SiO₂ film on the Si(110) substrate, Si atom (bonded to 3 Si at 2.35 to 2.41 Å; 2.1 Å from the defect's centre; 8.7 Å into the Si from the interface) at a Si vacancy (charge -1; spin moment 1 μB; 8.6 Å into the Si from the interface) in a stack | r2SCAN ΔSCF on HSE06 geometries (remark: atoms' shifts narrowly missed their lab check; one small model of the interface; the mean of any spin-split line; the frozen core made Si's shifts 12% too large in test molecules) | Si 2p core-level shift relative to the same atom in the defect-free structure -1.00 eV
4H-CSi, nitrogen–sulfur defect pair (N_C–S_C), 4H polytype, charge +1, on the C site with 4 Si at 1.88 to 1.90 Å and the C site with 4 Si at 1.89 Å, atom: Si with 2 C at 1.85 to 1.86 Å, 1 N at 1.87 Å, 3 Si at 2.40 to 2.58 Å and 1 S at 2.48 Å, 1.9 Å from the defect | HSE06 ΔSCF on r2SCAN geometries (remark: such values missed their lab check; the frozen core may make Si's shifts 10 to 20% too large) | Si 2p binding energy shift with respect to the corresponding site in the pristine bulk 0.02 eV | Si 2p core-level shift with respect to the site-averaged pristine bulk value 0.00 eV
nitrogen-containing SiO₂ on the ±(0001) surfaces of 4H-SiC, Si atom (bonded to 1 H at 1.47 Å, 2 O at 1.63 to 1.64 Å and 1 N at 1.72 Å; bonded to the added H; 1.8 Å into the amorphous SiO2 from the interface at the Si face (0001) of 4H-SiC) at an O vacancy with added H (charge -1; 1.6 Å into the amorphous SiO2 from the interface at the Si face (0001) of 4H-SiC) in a stack | r2SCAN ΔSCF on HSE06 geometries (remark: atoms' shifts narrowly missed their lab check; one small model of the interface; a lower structure may be missing; the frozen core made Si's shifts 12% too large in test molecules; includes this model's interface dipole) | ΔBE(Si 2p) vs. the interior average of defect-free 4H-SiC 0.81 eV